When the point defect W_As^0 (next to 1 Mo and 3 W) in MoW2TaAs6 in Cm (30 atoms per supercell) is calculated with MS-B86bl, the near-Fermi-level density of states (DOS, window half-width ≈ 0.4 eV) is 0.437 states/eV per atom.

When PtSSe in C2/m is calculated with rVV10, the formation energy from the elements is -0.4 eV atom⁻¹.

When the point defect V_Pt^0 (next to 3 Se and 3 Te) in PtSeTe in C2/m (36 atoms per supercell) is calculated with r2SCAN+D3(BJ), the near-Fermi-level density of states (DOS, window half-width ≈ 0.4 eV) is 0.305 states/eV per atom.

We ran r2SCAN+rVV10 on a (010) slab of PtGeTe in Pca21 (film 18.9 angstroms in thickness) (remark: doubtful: it includes the strain energy of another functional's geometry) and found that its surface energy γ is 0.9 J m⁻².

We ran BEEF-vdW on Co5InAl4 in P4/mmm and found that its near-Fermi-level density of states (DOS, window half-width ≈ 0.2 eV) is 0.439 states/eV per atom.

When Ga2In6As4Sb3P in Fmm2 is calculated with MACE-MPA-0 (machine-learned potential), the bulk elastic modulus is 49 GPa.

When the point defect Nb_V in CoMoV2 in Fm-3m (1 of 16 replaced) is calculated with GGA-PBEsol, the near-Fermi-level density of states (DOS, window half-width ≈ 0.4 eV) is 1.059 states/eV per atom, the spin polarization P close to the Fermi level is 23.69 %, the total spin moment ms of the cell is 6.998 μB and the max. atomic spin moment ms is 0.734 μB.

We ran GGA-PBEsol on the point defect V_Co^0 in Pt9CoFe2 in P4/mmm (48 atoms per supercell) (remark: not the ground state) and found that its near-Fermi-level density of states (DOS, window half-width ≈ 0.4 eV) is 1.095 states/eV per atom, its spin polarization P close to the Fermi level is -33.15 % and its max. atomic spin moment ms is 3.260 μB.

When the (010) surface of Ba2GeNAs in P21/m (6.3 Å film) is calculated with HSE12, the calculated minimum direct energy gap is 0.977 eV.

We ran mTASK on a (10-10) slab of Ag2RhMg3 in P-3m1 (film 11.8 angstroms in thickness) and found that its calculated bandgap energy is 0.0 eV.

We ran r²SCAN on the point defect Pb_Al in rhombohedral perovskite AlLaO3 (with 25% lead) and found that its unit-cell parameter a is 5.520 angstrom, its unit cell dimension c is 14.13 angstrom, its average of the 6 shortest interatomic distances from the doping site is 2.279 angstrom and its relative variation of the volume per atom is 13.95 %.

We ran rVV10 on the point defect Ti_Zr (next to 1 S and 5 Se) in Zr2Hf2S3Se5 in Pm (1 of 4 replaced) and found that its ΔE_sub is 0.8 eV.

We ran HSE on a (10-11) slab of Bi2Zn2Ca in P-3m1 (film 7.0 angstroms in thickness) and found that its EA is 3.8 eV.

When C substituting for B in BaSrPt8B2 in P6/mmm (1 in 6) is calculated with MACE-MPA-0 (machine-learned potential), the ΔE_sub is 2.5 eV.

When a vanadium-for-Cr substitution in CrPdO4 in I41md (1 of 4 replaced) is calculated with r²SCAN (remark: doubtful), the ΔE_sub is -1.7 eV.

When the point defect I_Se (site 1 of 2) in Y8Ge3TeSe4 in R-3m (1 of 8 replaced) is calculated with r²SCAN, the unit-cell parameter a is 8.362 angstrom, the unit cell dimension c is 20.49 angstrom, the average of the 6 shortest interatomic distances from the doping site is 3.040 angstrom and the relative variation of the volume per atom is 1.484 %.